Computed values

When Ba3ZnO4 (R-3c) (light: 250, lifetime: 1, gap: HSE06, bands: semilocal) is calculated with HSE06, with r²SCAN's spin-orbit correction, the calculated band-gap energy (Eg) in the PV cell is 3.46 eV.

We ran HSE06, without spin-orbit coupling on Zn3BeO4 (I-42m) (light: 220, lifetime: 1, gap: HSE06, bands: semilocal) and found that its calculated band-gap energy (Eg) in the PV cell is 3.38 eV.